Calculated properties

compound, space group, system, theory, result
Y2CoAl3, #166, -, r²SCAN, formation energy -0.47 eV atom⁻¹
Ni3PtSi2, P4mm, -, r²SCAN, elastic stiffness C11 269 GPa; elastic stiffness C12 191 GPa; elastic stiffness C13 164 GPa; elastic stiffness C33 392 GPa; elastic stiffness C44 62.2 GPa; elastic stiffness C66 107 GPa
Ca2YAu6, C2/m, -, r²SCAN, V/N 21.2 Å3/atom
Ti6CuZn5, Cmmm, -, r²SCAN, elastic stiffness C11 221 GPa; elastic stiffness C12 41.6 GPa; elastic stiffness C13 107 GPa; elastic stiffness C22 221 GPa; elastic stiffness C23 106 GPa; elastic stiffness C33 133 GPa
PbSn2I6, #166, tin-119 Mössbauer spectra, r2SCAN+rVV10, isomeric shift of Sn referred to CaSnO3 or SnO2 4.06 mm/s; nuclear quadrupole splitting of Sn -0.07 mm/s; Vzz at the Sn nucleus 0.84 ×10²¹ V/m²; asymmetry parameter of the electric field gradient at Sn 0.00
Ni2Pd9Ag, #123, -, r²SCAN, μ_Ni 1.20 μB
Sr2RhSbO6, #14, -, r²SCAN, conduction-band effective mass along b 1.3 m₀; electron effective mass at 22° from the normal to the bc plane 1.4 m₀; electron effective mass at 2° from [10−1] 1.4 m₀
RaZn2O3, I4/mmm, -, r²SCAN, V/N 13.8 Å3/atom